According to transition-state theory on r2SCAN+rVV10 (no better than guessing on published processes), the initial uptake of trimethylaluminium after the inhibitor (dimethylamino)trimethylsilane (100 Pa; a full layer wherever it stays) on pristine W(110) compared to a-SiO2 with a surface OH density of 4.1 per nm² (10 Pa precursor partial pressure) (remark: this method missed its lab check on sticking probabilities; first steps on ideal surfaces, not a film's selectivity; one patch of a glass that a learned potential made; the slab has a lower form; this approach missed its lab check on selectivity; uptake on SiO2 is rough; uptake on W(110) is rough) has a log10 of the uptake rate on W(110) over that on SiO2 (150 °C) of 12.9.
At the B3LYP-D4/C-PCM level, the intermediate in the aqueous cleavage of the Si-O bond of SiF2-O in the ring SiF2O(SiH2O)3 (a cluster model of SiO2) by OH⁻ (3 further explicit waters, etchant at 1 mol/L, associative path; at this point: adduct) shows a Si-O distance (bond to the leaving group) of 1.668 Å.
At the r2SCAN-D4//ωB97X-D3(BJ) level, the gas-phase dissociative ionization e⁻ + Mo(C4H6) → Mo + 1,3-C4H6⁺ + 2 e⁻ (ligand: butadiene) (remark: not checked against measurements; a ground state's spin is unsure) shows a thermochemical threshold energy at 0 K of 9.72 eV.
According to harmonic transition-state theory on rev-vdW-DF2, splitting of CH3N(C)CHC* into co-products CH3NC* and CHC* on the (0001) face of cobalt (remark: this method missed its lab check on barriers) has a log10 of the forward rate constant in s⁻¹ (200 °C) of 1.4, a log10 of the forward rate constant in s⁻¹ (300 °C) of 3.5, a log10 of the forward rate constant in s⁻¹ (400 °C) of 4.9 and a log10 of the backward rate constant in s⁻¹ (300 °C, per site at unit coverages) of 1.5.
At the ωB97M-V/C-PCM//B3LYP-D4 level, the aqueous cleavage of the Ge-Si bond of Ge(SiH3)2(OH)-SiH3 (a cluster model of SiGe) by HF (3 further explicit waters, etchant at 1 mol/L, direct path with no adduct) (remark: this method missed its lab check) shows a Gibbs energy of the reactant complex relative to the separated reactants (25 °C) of 18.3 kJ/mol, a Gibbs energy of the transition state relative to the separated reactants (Ge-F forms, Ge-Si breaks and 2 H transfers, 25 °C) of 166.7 kJ/mol and a Gibbs energy of the product complex relative to the separated reactants (25 °C) of -1.9 kJ/mol.
At the HSE06 at r2SCAN's lattice level, the F_O-H_i complex in alpha-Al2O3 (No. 167) (charge 0, C1 symmetry, local vibrational mode: the 2nd highest of 3) shows a harmonic wavenumber (80-site cell, one k-point) of 1360 cm-1.
At the r2SCAN+rVV10 level, the band of the bend of OH bonded to Si (mixed with the Si-O stretch of OH bonded to Si; one mode per cell) at the reacting site after the step O-H* + O-SiCl3* → (O)2SiCl2* + HCl (earlier: SiCl4 binds at O-H and loses Cl as HCl) on amorphous SiO2 with 4.1 OH per nm² (1.5 nm² cell) (remark: not checked against measurements; one small patch, and a learned potential made the glass; the product may have lower forms) shows an infrared intensity (per cell, field normal to the surface) of 50 km/mol.
At the HSE06 (relaxed in HSE06) level, H_i in amorphous In2O3 (model 6 (180 atoms/cell), Fermi level at E_C, reservoir ½H2) (remark: a learned potential made the glass; not checked against measurements) shows a formation energy at the most stable site (charge +1) of -1.64 eV and a formation energy at the most stable site (charge -1, counting only the hydride at -1) of 0.87 eV.